Calculated properties

DFT-r2SCAN predicts that the (11-20) surface plane of CsRbO [R3m] (slab thickness = 6.2 Å) has a surface energy per unit area of 0.3 J m-2. optB88-vdW gives a neutral missing C atom in NbAlC [P4/nmm] (simulation box of 48 atoms) a density of states within about 0.4 eV of the Fermi energy of 0.457 states/eV per atom. DFT-PBEsol predicts that As substituting for Ge (next to 1 Ge, 3 Hf and 5 Mo) in Hf2Mo3Ge4 [P21/c] (1 in 16) has a density of states within about 0.4 eV of the Fermi energy of 0.627 states/eV per atom. r2SCAN+D3(BJ) predicts that a Bi substitutional on Mo in WMoS2Te2 [P2_1/m] (1/4 substitution) has a density of states within about 0.4 eV of the Fermi energy of 0.339 states/eV per atom. DFT-PBEsol predicts that an Ag substitutional on Si (site 1 of 2) in alpha-Si3N4 (1/24 substitution) has a M_tot per cell of 1 Bohr magnetons and a max. atomic spin moment m_s of 0.221 Bohr magnetons. DFT-r2SCAN gives a neutral missing Al atom (10-fold site) in SrAl [Cmcm] (simulation box of 32 atoms) a density of states within about 0.4 eV of the Fermi energy of 0.679 states/eV per atom. DFT-r2SCAN gives Cs2NH5 [Cm] a calculated VBM–CBM gap of 3.3 eV. DFT-HSE06 gives a P substitutional on S in AgSbS [Pnma] (1/8 substitution) a calculated largest E_g near the Fermi energy of 0.337 eV and a calculated HOMO-LUMO energy gap ΔE_HL of 0.000 eV.